Simulation summary

crystal	symmetry	system	theory	remark	Rh 3d core-level binding energy shift relative to substitutional Rh on the Hf site in charge state -1 [eV]
monoclinic HfO2	P21/c	Rh on Hf's site, charge -3, atom: Rh with 4 O at 1.99 to 2.10 Å and 1 Hf at 2.70 Å, part of the defect	HSE06 ΔSCF on r2SCAN geometries	such values missed their lab check, which had only other elements	-3.75